cubic Ni4SiGeO8 (space group F-43m, No. 216) by r²SCAN -> hole mass (harmonic mean over directions) 1.485 m_e
monoclinic ScInGaN3 (space group Cm, No. 8) by mBJ -> hole mass (harmonic mean over directions) 0.764 m_e